Calculated properties

Task: estimate the DFT-PBEsol result for YC2 in P6/mmm (on the lattice of YB2).
Answer: mean distance to the nearest neighbour 2.154 Å and mean distance from the C site to its 3 nearest neighbours 1.889 Å